PET-OMat-S (machine-learned potential) gives CSi9 (I-4) a B_0 of 99 GPa.
MACE-MPA-0 (machine-learned potential) gives KBiHf2O6 (Pmm2) a lowest ω_opt(Γ) (< 0 if imaginary) of -37.42 1/cm.